{"compound": "Li2IrI3Br3", "space_group": "P1", "method": "LAK", "remark": "doubtful: it includes the strain energy of another functional's geometry", "energy of mixing from Li2IrBr6 and Li2IrI6 in the P-31m structure [meV/atom]": -0.755}